First-principles data

At the r2SCAN+rVV10 level, the band of the Si-O stretch of OH bonded to Si (mixed with the motion of the slab's own bonds; 3 modes per cell) at the reacting site after the step O-H* + HfI4 → O-HfI3* + HI on hydroxylated (101) face of α-cristobalite SiO<sub>2</sub> with 4.9 OH nm⁻² present as single silanols (lateral cell size 1.6 nm²) (remark: not checked against measurements; the product may have lower forms) shows an IR intensity per cell with the field normal to the surface of 42 km/mol.
At the r2SCAN+rVV10 level, a C atom (bonded to 3 H and Al; one of 2 alike) of intact adsorbed AlMe2(OiPr) on amorphous Al2O3 with 7.2 F per nm² (coverage 0.90 per nm²) (remark: one small patch, and a learned potential made the glass; the surface is metastable, as it has a lower form; a bond of the surface opens) shows an interatomic distance between bonded C and H atoms of 1.09 Å, an interatomic distance between bonded C and Al atoms of 1.95 Å and a height above the topmost non-hydrogen atom of the adsorbate-free surface of 1.0 Å.
According to DD-PBE0 on HSE06 geometries, a Mg-for-Hf substitution next to a H interstitial defect (Mg<sub>Hf</sub>–H<sub>i</sub>) in HfO<sub>2</sub> (hafnium(IV) oxide) (Pca2<sub>1</sub>) (charge 0, spin 1/2, about C1 symmetry, nucleus: Hf with 7 O at 2.02 to 2.27 Å, 2.27 Å from the atom with the most spin) (remark: this charge is never the stable one; the electron may be partly the host's own; the isotropic part lacks core polarization) has a ¹⁷⁷Hf isotropic hyperfine parameter a<sub>iso</sub> of -14.3 MHz and a ¹⁷⁷Hf dipolar HFC A<sub>dip</sub> (A∥ = A<sub>iso</sub> + 2A_dip) of -0.56 MHz.